{"formula": "A15 Zr3Au", "sg": "Pm-3n", "xc": "DFT (PBE)", "N(E) within ~0.2 eV of EF [states/eV per atom]": 1.086}
{"formula": "1T-TiTe2", "sg": "P-3m1, no. 164", "case": "(0001)-plane biaxial strain: -0.8%", "xc": "rev-vdW-DF2", "N(E) within ~0.2 eV of EF [states/eV per atom]": 0.501, "⟨vF⟩ [10⁵ m/s]": 4.286, "E(ε) − E(0) [meV/atom]": 1.031, "average of the two in-plane principal stresses (tension taken as positive) [GPa]": -0.767}
{"formula": "TaTiBa2O6", "sg": "P4/mmm, no. 123", "case": "+2.4% strain along the [001] axis, no transverse cell relaxation", "xc": "revPBE", "N(E) within ~0.2 eV of EF [states/eV per atom]": 0.274, "E(ε) − E(0) [meV/atom]": 5.687, "uniaxial stress (tension positive) [GPa]": 4.968}
{"formula": "Ni5PtFeMn", "sg": "P4/mmm, no. 123", "case": "(100)-plane biaxial strain: -1.5%", "xc": "DFT (PBEsol)", "N(E) within ~0.2 eV of EF [states/eV per atom]": 0.825, "electron spin polarization in an energy window around EF [%]": -25.43, "highest spin magnetic moment among all atomic sites [Bohr magnetons]": 3.140, "E(ε) − E(0) [meV/atom]": 5.095, "average of the two in-plane principal stresses (tension taken as positive) [GPa]": -4.581}
{"formula": "Mn3FeGe4", "sg": "R3", "case": "at 6 GPa", "xc": "DFT (PBEsol)", "N(E) within ~0.2 eV of EF [states/eV per atom]": 0.571, "electron spin polarization in an energy window around EF [%]": -46.44, "highest spin magnetic moment among all atomic sites [Bohr magnetons]": 2.028}
{"formula": "NiCu4", "sg": "R-3m", "case": "+2.4% uniaxial strain along [0001]", "xc": "SCAN", "N(E) within ~0.2 eV of EF [states/eV per atom]": 0.453}
{"formula": "Pt2Mn3Cr3", "sg": "P-6m2, no. 187", "case": "lattice parameters set to Mo3Mn3Pt2 values", "xc": "WC", "remark": "doubtful", "N(E) within ~0.2 eV of EF [states/eV per atom]": 1.092}
{"formula": "NbTaN", "sg": "P4/nmm, no. 129", "xc": "r2SCAN meta-GGA", "N(E) within ~0.2 eV of EF [states/eV per atom]": 0.549}
{"formula": "NiCoGe2", "sg": "Pmc21, no. 26", "case": "uniaxial strain ∥ [010]: +0.5%", "xc": "DFT-LDA", "N(E) within ~0.2 eV of EF [states/eV per atom]": 0.339, "E(ε) − E(0) [meV/atom]": 0.169, "uniaxial stress (tension positive) [GPa]": 0.759}
{"formula": "WMo", "sg": "R3", "case": "-2.4% biaxial strain in the (10-10) plane", "xc": "DFT (PBEsol)", "N(E) within ~0.2 eV of EF [states/eV per atom]": 0.527, "E(ε) − E(0) [meV/atom]": 25.73, "average of the two in-plane principal stresses (tension taken as positive) [GPa]": -10.74}
{"formula": "Ga2InBSb4", "sg": "P3m1, no. 156", "xc": "DFT (PBE)", "remark": "doubtful", "N(E) within ~0.2 eV of EF [states/eV per atom]": 0.100}
{"formula": "NbSSe", "case": "sheet, +4.5% uniaxial strain in its plane, at right angles to a shortest lattice vector", "xc": "DFT (PBEsol)", "N(E) within ~0.2 eV of EF [states/eV per atom]": 0.916, "E(ε) − E(0) [meV/atom]": 17.55, "uniaxial stress (tension positive) [N/m]": 3.890}
{"formula": "Ti2ZrHfN4", "sg": "Cm, no. 8", "case": "uniaxial strain ∥ [010]: +3%", "xc": "DFT (PBE)", "N(E) within ~0.2 eV of EF [states/eV per atom]": 0.409}
{"formula": "Ta2PSbS2", "sg": "Cm, no. 8", "xc": "MS2", "N(E) within ~0.2 eV of EF [states/eV per atom]": 0.332}
{"formula": "Re3B", "sg": "Cmcm, no. 63", "case": "at 3 gigapascals", "xc": "DFT (PBEsol)", "N(E) within ~0.2 eV of EF [states/eV per atom]": 0.551}
{"formula": "Ge2SbGaTe5", "sg": "P3m1, no. 156", "xc": "DFT-LDA", "N(E) within ~0.2 eV of EF [states/eV per atom]": 0.304}
{"formula": "LiMgAuSn", "sg": "F-43m", "xc": "DFT (PBEsol)", "N(E) within ~0.2 eV of EF [states/eV per atom]": 0.177, "⟨vF⟩ [10⁵ m/s]": 7.865}
{"formula": "Au", "sg": "Fm-3m, no. 225", "xc": "vdW-DF2", "N(E) within ~0.2 eV of EF [states/eV per atom]": 0.301, "⟨vF⟩ [10⁵ m/s]": 13.52, "VRH shear modulus G [GPa]": 16.58, "E_Hill [GPa]": 47.28, "elastic modulus C11 [GPa]": 117.2, "elastic modulus C12 [GPa]": 99.86, "observed": "shear modulus = 27 GPa (polycrystal, pure, annealed), Young's modulus = 74.5 GPa (electrodeposit), C11 = 186 GPa (fcc, single crystal, 298 K), C12 = 157 GPa (fcc, single crystal, 298 K)"}
{"formula": "TiW3", "sg": "P2/m", "case": "+1.5% uniaxial strain along [001], other dimensions held", "xc": "DFT (PBEsol)", "N(E) within ~0.2 eV of EF [states/eV per atom]": 0.877}
{"formula": "InBeAs", "sg": "P63/mmc", "xc": "r2SCAN meta-GGA", "N(E) within ~0.2 eV of EF [states/eV per atom]": 0.217}
{"formula": "Sn4Ni3Pd", "sg": "Pm, no. 6", "case": "(100)-plane biaxial strain: +3%", "xc": "DFT-LDA", "N(E) within ~0.2 eV of EF [states/eV per atom]": 0.341, "average of the two in-plane principal stresses (tension taken as positive) [GPa]": 1.580}
{"formula": "BaCuPbO4", "sg": "I4mm", "case": "+0.75% biaxial strain in the (100) plane", "xc": "DFT-LDA", "N(E) within ~0.2 eV of EF [states/eV per atom]": 0.407}
{"formula": "beta-Mo2N", "case": "+1.5% strain along the [100] axis, no transverse cell relaxation", "xc": "rev-vdW-DF2", "N(E) within ~0.2 eV of EF [states/eV per atom]": 0.641}
{"formula": "Ga4NAs3", "sg": "R3m, no. 160", "xc": "LAK", "N(E) within ~0.2 eV of EF [states/eV per atom]": 0.064}
{"formula": "MoTi2NbN4", "sg": "P4/mmm, no. 123", "case": "at 6 gigapascals", "xc": "DFT (PBE)", "N(E) within ~0.2 eV of EF [states/eV per atom]": 0.520}
{"formula": "LaCoAl2", "sg": "Cmmm", "xc": "revTPSS", "N(E) within ~0.2 eV of EF [states/eV per atom]": 0.959}
{"formula": "hcp Ru", "sg": "P63/mmc, no. 194", "case": "+2.25% biaxial (0001) strain at constant perpendicular cell length", "xc": "r2SCAN meta-GGA", "N(E) within ~0.2 eV of EF [states/eV per atom]": 0.802, "⟨vF⟩ [10⁵ m/s]": 6.744, "E(ε) − E(0) [meV/atom]": 30.51, "average of the two in-plane principal stresses (tension taken as positive) [GPa]": 15.61}
{"formula": "ZnCdCa2Se4", "sg": "P4/mmm, no. 123", "xc": "AM05", "remark": "doubtful", "N(E) within ~0.2 eV of EF [states/eV per atom]": 0.129}
{"formula": "NiPt2Ge2", "sg": "Amm2, no. 38", "xc": "r2SCAN meta-GGA", "N(E) within ~0.2 eV of EF [states/eV per atom]": 0.414}
{"formula": "Al7Ga", "sg": "P4/mmm, no. 123", "xc": "DFT (PBE)", "remark": "doubtful", "N(E) within ~0.2 eV of EF [states/eV per atom]": 0.374}
{"formula": "VTiO4", "sg": "I-4m2, no. 119", "xc": "DFT (PBE)", "N(E) within ~0.2 eV of EF [states/eV per atom]": 0.500, "electron spin polarization in an energy window around EF [%]": 94.13, "highest spin magnetic moment among all atomic sites [Bohr magnetons]": 0.949}
{"formula": "BiAs", "sg": "R3m, no. 160", "case": "lattice parameters set to SbAs values", "xc": "r²SCAN+rVV10", "N(E) within ~0.2 eV of EF [states/eV per atom]": 0.048}